Simulation summary

## Sr2PtO3 (Immm), n-type carriers
HSE06 + spin-orbit coupling results
Seebeck coefficient at 600 K (doping 1e+18 per cm³): -679 μV/K
Seebeck coefficient at 600 K (doping 1e+19 per cm³): -480 μV/K
Seebeck coefficient at 600 K (doping 1e+20 per cm³): -282 μV/K
Seebeck coefficient at 600 K (doping 1e+21 per cm³): -90 μV/K

## half-Heusler DyNiBi, p-type carriers
HSE06 results
Seebeck coefficient at 600 K (doping 1e+18 per cm³): 110 μV/K
Seebeck coefficient at 600 K (doping 1e+19 per cm³): 256 μV/K
Seebeck coefficient at 600 K (doping 1e+20 per cm³): 144 μV/K
Seebeck coefficient at 600 K (doping 1e+21 per cm³): 42 μV/K

## Na2Mg2FeH8 (Pbam), p-type carriers
HSE06 + spin-orbit coupling results
remark: The holes are so heavy that they may hop rather than move in bands, which the calculation assumes
Seebeck coefficient at 600 K (doping 1e+18 per cm³): 822 μV/K
Seebeck coefficient at 600 K (doping 1e+19 per cm³): 624 μV/K
Seebeck coefficient at 600 K (doping 1e+20 per cm³): 426 μV/K
Seebeck coefficient at 600 K (doping 1e+21 per cm³): 232 μV/K

## gamma-GaSe (R3m), electrons
r2SCAN + spin-orbit coupling results
Seebeck coefficient at 600 K (doping 1e+18 per cm³): -616 μV/K
Seebeck coefficient at 600 K (doping 1e+19 per cm³): -420 μV/K
Seebeck coefficient at 600 K (doping 1e+20 per cm³): -238 μV/K
Seebeck coefficient at 600 K (doping 1e+21 per cm³): -86 μV/K

## hexagonal perovskite RbMgH3 (P63/mmc), electrons
r2SCAN + spin-orbit coupling results
Seebeck coefficient at 600 K (doping 1e+18 per cm³): -468 μV/K
Seebeck coefficient at 600 K (doping 1e+19 per cm³): -273 μV/K
Seebeck coefficient at 600 K (doping 1e+20 per cm³): -105 μV/K

## La2Ti2O5Se2 (C2/m), holes
HSE06 + spin-orbit coupling results
Seebeck coefficient at 600 K (doping 1e+18 per cm³): 532 μV/K
Seebeck coefficient at 600 K (doping 1e+19 per cm³): 334 μV/K
Seebeck coefficient at 600 K (doping 1e+20 per cm³): 141 μV/K
Seebeck coefficient at 600 K (doping 1e+21 per cm³): 57 μV/K

## AgPdAuF6 (P42nm), p-type carriers
r2SCAN + spin-orbit coupling results
remark: The undoped crystal's own electrons and holes change the coefficient by 10 μV/K or more up to 10¹⁸ per cm³ at 300 K, up to 10²⁰ at 600 K and up to 10²¹ at 900 K, and the second set's often at heavier doping and lower temperature too. Those values, of which some even have their sign reversed, hang on the gap, and on giving electrons and holes the same relaxation time. r2SCAN usually makes a gap too narrow. HSE06 gives these bands a gap of 1.04 eV; The holes are so heavy that they may hop rather than move in bands, which the calculation assumes
Seebeck coefficient at 600 K (doping 1e+18 per cm³): -341 μV/K
Seebeck coefficient at 600 K (doping 1e+19 per cm³): -222 μV/K
Seebeck coefficient at 600 K (doping 1e+20 per cm³): 358 μV/K
Seebeck coefficient at 600 K (doping 1e+21 per cm³): 230 μV/K

## BaSn(BO3)2 (R-3), p-type carriers
r2SCAN + spin-orbit coupling results
remark: The holes are so heavy that they may hop rather than move in bands, which the calculation assumes
Seebeck coefficient at 600 K (doping 1e+18 per cm³): 843 μV/K
Seebeck coefficient at 600 K (doping 1e+19 per cm³): 645 μV/K
Seebeck coefficient at 600 K (doping 1e+20 per cm³): 446 μV/K
Seebeck coefficient at 600 K (doping 1e+21 per cm³): 247 μV/K